Within r²SCAN, V2WP3 in Pmc21, No. 26 is found to have an intraband plasma frequency of 2.03 eV, a Fermi-surface rms average of v_F of 2.25 ×10⁵ m/s, a ρ_0 × λ of 29.2 ×10⁻¹⁶ Ω m², a smallest principal plasma frequency of 1.49 eV, a maximum Drude plasma frequency of 2.29 eV and a ρλ along the most favorable axis of 22.5 ×10⁻¹⁶ Ω m².

MnTa2Se5 in Cmcm was studied in r2SCAN+rVV10, where its saturation magnetization equals 0.20 T and its spin polarization P at the Fermi energy equals -50 %.

Within r2SCAN+U, Cu2ZrF8 in I222 is found to have a ΔE_f of -2.83 eV/atom.

Within r²SCAN, PrAu2In4 in Pnma, No. 62 is found to have a mean Bader charge on praseodymium atoms of 1.44 e, a mean Bader charge on gold atoms of -1.24 e and a mean Bader charge on indium atoms of 0.26 e.